Calculated properties

PbCd3Se2Te2 in Cm, P substituting for Se (4-fold site), 1 in 8 by r2SCAN (remark: doubtful) → computed maximum bandgap in the neighbourhood of the Fermi energy 0.579 eV